H-passivated 4H-SiC(000-1), neutral N atom on C's site, slab model with a 0.98 nm² lateral cell by rev-vdW-DF2//r²SCAN+rVV10 (remark: r2SCAN+rVV10 missed its lab check) → segregation energy, E(atomic layer 3) − E(atomic layer 5) 0.12 eV, segregation energy from the fifth atomic layer to the top atomic layer, with that site's H gone to the gas as ½ H2 (negative if favourable) -1.39 eV